Computed values

Within DFT (PBE), the (110) delta′-dititanium nitride surface (d_slab = 7.3 Å) is found to have a WF of 3.32 eV.

the (111) cubic Cs2GeI6 surface (Fm-3m) (d_slab = 19.6 Å) was studied in r2SCAN meta-GGA, where its WF equals 5.67 eV.

Within DFT (PBEsol), the (001) r-Al2Ti surface (d_slab = 18.1 Å) is found to have a WF of 4.32 eV.

The (11-20) surface of hexagonal HfVN2 (hafnium vanadium nitride) (P-6m2) (d_slab = 8.8 Å) was studied in vdW-DF-cx, where its WF equals 4.02 eV.

The (100) surface of CaMnCoP2 (I-4m2) (3.8 Å film) was studied in rev-vdW-DF2 (remark: doubtful), where its WF equals 4.25 eV.

Within DFT (PBE), the (11-20) rhombohedral Rh-Co compound RhCo surface (R-3m) (d_slab = 5.3 Å) is found to have a WF of 4.48 eV.

Within AM05, the (110) L10 GaMn surface (d_slab = 3.8 Å) is found to have a WF of 4.19 eV.

Within DFT (PBE), the (11-20) surface of 1H-CaAlSi (P-6m2) (8.4 Å film) is found to have a WF of 4.12 eV.